Simulation summary

o-HfO$_{2}$ in Pca2$_{1}$, no. 29 was studied in DD-RSH-CAM with spin-orbit coupling, where its calculated bandgap energy equals 7.09 eV. Experiment gives HfO2 (monoclinic, P21/c) a band gap of 5.7 eV. Be$_{2}$PbSiP$_{4}$ in I$\bar{4}$, no. 82 was studied in Boltzmann equation in r²SCAN, where its wave-like tunneling fraction of the lattice thermal conductivity at 300 K from the Boltzmann transport equation with r2SCAN equals 0.27 %, its κ$_{ph}$ anisotropy ratio (max/min, 300 K, r2SCAN-BTE) equals 1.24, its lowest principal lattice thermal conductivity at 300 K from the phonon Boltzmann equation with r2SCAN force constants equals 24.41 W/(m·K), its mean fractional phonon linewidth ⟨Γ/ω⟩ at T = 300 K from r²SCAN equals 0.4 % and its orientationally averaged κ$_{lat}$ at 300 K from r2SCAN equals 28.3 W/(m·K). Within r²SCAN+rVV10, Ca$_{3}$Ga$_{4}$O$_{9}$ in Cmm2, no. 35 is found to have a hydrostatic piezoelectric charge coefficient of 1.2 pC/N, a lowest principal piezoelectric d coefficient (E ∥ polar axis) of -0.8 pC/N, a largest shear piezoelectric strain constant of 7.3 pC/N and a k²_max (thickness-shear mode) of 2.2 %. Sc$_{3}$Au$_{4}$Ga$_{7}$ in C2/m, no. 12 was studied in GGA-PBEsol, where its shear elastic modulus equals 38 GPa and its Young's modulus equals 102 GPa. Within DD-RSH-CAM with spin-orbit coupling, SnWO$_{4}$ in P2$_{1}$3, no. 198 is found to have a calculated bandgap energy of 5.58 eV. As measured, SnWO4 (P213) has a band gap of 2.6 eV (β, cubic). Within r²SCAN+rVV10, AgCdGaTe$_{3}$ in Cc, no. 9 is found to have a net magnetic moment μ of 0.00 μB per atom. BaGeTeO6 in P312 was studied in DD-RSH-CAM with spin-orbit coupling, where its calculated difference between the lowest direct and fundamental band gaps (E$_{dir}$ − E$_{g}$) in DD-RSH-CAM equals 0.15 eV. Within r²SCAN, the (110) surface of TaAs in I41md is found to have a surface energy per unit area of 2.05 J/m^2.